DFT results

hexagonal Fe (elemental iron) (space group P6/mmm), (11-20)-oriented surface, t_film = 5.7 Å; r2SCAN meta-GGA; density of states within about 0.2 eV of the Fermi energy 0.977 states/eV per atom; near-EF spin polarization -71.62 %; largest local spin magnetic moment μ_spin 2.987 Bohr magnetons
tetragonal Rh2W (space group I41/amd); BEEF-vdW; density of states within about 0.4 eV of the Fermi energy 0.794 states/eV per atom
tetragonal Nb8Ta (space group I4/mmm); DFT (PBEsol) (remark: without LO-TO splitting); highest-frequency Γ mode without LO–TO splitting 192 cm^-1
tetragonal Al4CuIrRu2 (space group P4/mmm); r2SCAN meta-GGA; a-axis length 4.243 Å; c 5.883 Å
tetragonal BiCa4Te2Br (space group I4/mmm), arsenic incorporated on the bismuth sublattice (As_Bi), on 1 of 5 sublattice sites; DFT (PBEsol); energy of substitution -0.9 eV
monoclinic GaRbP (space group C2/m), tellurium incorporated on the phosphorus sublattice (Te_P), on 1 of 12 sublattice sites; r2SCAN meta-GGA; a-axis length 10.62 Å; lattice parameter b 4.115 Å; c 8.436 Å; average distance from the impurity site to the 3 nearest atoms 2.840 Å; volume change per atom 3.687 %
CoAu8 (space group I4/mmm), (100) surface, 4.3 Å film; EAM (force field) (remark: not the ground state); surface energy γ 1.2 J/m²
tetragonal Ge3Si (1 1 0) (space group I-42d), slab thickness 4.0 Å, H-passivated; HISS; theoretical Eg (direct) 3.122 eV
GeSi5C5Sn (space group P3), V substituting for Si (site 1 of 3), 1 in 15; r2SCAN meta-GGA; cell spin magnetic moment 1 Bohr magnetons; largest local spin magnetic moment μ_spin 0.861 Bohr magnetons
Zr3Sc5Pb8 (space group Cm); DFT (PBEsol); volume 24 Å3/atom
monoclinic Sn4Rh3 (1 0 0) (space group C2/m), t_film = 12.5 Å; HSE06 hybrid DFT; density of states within about 0.2 eV of the Fermi energy 0.353 states/eV per atom
Ag2SiTe3 (space group Cm); HSE06 hybrid DFT; theoretical bandgap 0.0 eV